Computed values

Ga$_2$O$_3$ (Pbcn), +1% biaxial strain parallel to (010), zero out-of-plane strain
functional: PBEsol
energy relative to the unstrained cell: 2.909 meV/atom
mean in-plane stress, positive in tension: 4.808 GPa

InGa$_3$As$_3$N (Pm), +3.6% strain along the [001] axis, no transverse cell relaxation
functional: PBEsol
energy relative to the unstrained cell: 11.13 meV/atom
uniaxial stress, positive in tension: 4.682 GPa

Ag$_2$HgCl$_2$Br$_2$ (C2), +3.38% shear, axes [001] and [010]
functional: GFN1-xTB (tight binding)
energy relative to the unstrained cell: 0.499 meV/atom
shear stress: 0.139 GPa

zinc-blende CdSe (F$\bar{4}$3m), biaxially strained by +1.5% in the (111) plane
functional: WC
energy relative to the unstrained cell: 3.174 meV/atom
mean in-plane stress, positive in tension: 1.234 GPa

NaCaLaF$_6$ (P3), biaxially strained by -1% in the (0001) plane
functional: r2SCAN+SOC
energy relative to the unstrained cell: 1.070 meV/atom
mean in-plane stress, positive in tension: -1.303 GPa

CdGaSbSe (R3m), -2% biaxial strain in the (0001) plane
functional: MS-PBEl
energy relative to the unstrained cell: 7.203 meV/atom
mean in-plane stress, positive in tension: -1.970 GPa

Pb3Sn2S4Se (R3m), +1.6% biaxial strain in the (0001) plane, other dimensions held
functional: PBEsol
energy relative to the unstrained cell: 5.031 meV/atom
mean in-plane stress, positive in tension: 1.905 GPa

paramontroseite VO$_2$ (Pnma), +3.6% shear, axes [001] and [100]
functional: PET-OMat-S (machine-learned potential)
remark: doubtful: it relaxed to a cell whose proportions differ from the given one's by over 8%
energy relative to the unstrained cell: 2.146 meV/atom
shear stress: 1.543 GPa

CaGeO$_3$ perovskite (Pnma), biaxially strained by -0.75% in the (100) plane
functional: PBEsol
energy relative to the unstrained cell: 1.347 meV/atom
mean in-plane stress, positive in tension: -2.781 GPa

RbScTe$_2$ (P6$_3$/mmc), biaxially strained by -0.8% in the (0001) plane
functional: PBEsol
energy relative to the unstrained cell: 0.829 meV/atom
mean in-plane stress, positive in tension: -0.512 GPa

wurtzite BeSe, biaxially strained by +1.5% in the (11$\bar{2}$0) plane
functional: GFN1-xTB (tight binding)
energy relative to the unstrained cell: 5.000 meV/atom
mean in-plane stress, positive in tension: 3.058 GPa

SnGe$_4$C (I$\bar{4}$m2), biaxially strained by -0.75% in the (001) plane
functional: PBEsol
energy relative to the unstrained cell: 0.887 meV/atom
mean in-plane stress, positive in tension: -0.863 GPa